DFT results

Q: What does LDA give for a 2D form of Sn3HfS4Se4 (Cm) (2 ML) (remark: doubtful)?
A: The ionization energy is 6.35 eV.

Q: What does r²SCAN+rVV10 give for a PdAg2O2(110) slab (C2/m) (5.6-Å-thick slab)?
A: The ionization energy is 5.54 eV.